Simulation summary

| Crystal | Space group | Functional | Density [g/cm³] | Energy above competing phases [meV/atom] | Cohesive energy [eV/atom] |
|---|---|---|---|---|---|
| double perovskite ScKRb2F6 | Fm-3m, no. 225 | DFT (PBE) | 3.17 | 11 | 4.65 |